First-principles data

We ran r2SCAN on SrZnP (Pnma, #62) and found that its theoretical bandgap is 0.00 eV. We ran HSE06 on Ag₂HgSnS₄ (Pmn2₁, #31) and found that its theoretical bandgap is 1.03 eV. Experiment gives it a band gap of 1.32 eV (wurtzite-stannite).